DFT results

At the HSE06, on the structure from r²SCAN+U level, Ba3Fe3SbSi2O14 (P321) shows an electronic contribution to the dielectric constant of 3.43. According to r²SCANh, ordered BeSn<sub>0.5</sub>Ge<sub>0.5</sub>P<sub>2</sub> (I-4) has an electronic contribution to the dielectric constant of 9.20, a lowest optical phonon frequency at Γ of 124 cm⁻¹ and a frequency of the highest optical mode at the Γ point (LO–TO splitting included) of 615 cm⁻¹.